Computed values

According to RPBE//r²SCAN+rVV10, the reaction C6H5* + H2 → C6H6 + H* at a full inhibitor layer of C6H6 (bound by C6H6 → C6H5* + ½ H2; 2.7 per nm²) on bare (110) face of tungsten (A = 1.48 nm² per cell) (remark: r2SCAN+rVV10 missed its lab check on layers' densities and losses) has a reaction energy before product desorption, relative to the separated reactants of -0.73 eV, an energy of the separated products relative to the separated reactants of -0.47 eV and an energy required to desorb the gaseous product of 0.27 eV.
At the optB88-vdW//r²SCAN+rVV10 level, the reaction [C2H5O]* + HfCl4 → Cl* + [C2H5O]HfCl3 at a full inhibitor layer of ethanol (bound by EtOH + OH* → C2H5O* + H2O; 5.6 per nm²), less one molecule per cell, on Cu2O(100) slab with 5.6 bridge-bonded OH per nm² (native Cu oxide model) (A = 1.43 nm² per cell) (remark: not checked against measurements; from a constrained structure, not a true saddle; the top may be a constrained point on the way into the layer) shows a transition-state energy relative to the separated reactants of -0.04 eV.
According to transition-state theory on optB88-vdW//r²SCAN+rVV10, the reaction MoCl5 → MoCl4* + Cl* at a full inhibitor layer of (dimethylamino)trimethylsilane (bound by SiMe3(NMe2) → SiC5H14N* + ½ H2; 2.2 per nm²) on bare (10-10) face of ruthenium (0.92 nm² supercell, gas pressure 10 Pa) (remark: not checked against measurements; its electronic state is in doubt; r2SCAN+rVV10's magnetism here may be an artefact; the product can fall back, so it assumes a further step that takes 1 s; with estimated vibrations) has a log10 of the site-normalised net rate (s⁻¹) at 250 °C, parallel reactions not considered of -3.9, a log10 of the site-normalised net rate (s⁻¹) at 400 °C, parallel reactions not considered of -2.9 and a log10 of the site-normalised net rate (s⁻¹) at 550 °C, parallel reactions not considered of -2.3.
At the transition-state theory on r²SCAN+rVV10 level, the reaction MoO2(acac)2 → C10H13MoO6* + H* (by C-H scission, with the H going to the surface's N; MoO2(acac)2 = bis(acetylacetonato)dioxomolybdenum) on clean TiN (100) facet (1.78 nm² supercell, gas pressure 10 Pa) (remark: this method missed its lab check on sticking probabilities; crowded by its periodic images; the adsorbed molecule has a nearly broken bond; the product can fall back, so it assumes a further step that takes 1 s; with estimated vibrations) shows a log10 of the site-normalised net rate (s⁻¹) at 150 °C, parallel reactions not considered of -7.9, a log10 of the site-normalised net rate (s⁻¹) at 250 °C, parallel reactions not considered of -6.3, a log10 of the site-normalised net rate (s⁻¹) at 350 °C, parallel reactions not considered of -5.2 and a log10 of the site-normalised net rate (s⁻¹) at 450 °C, parallel reactions not considered of -4.4.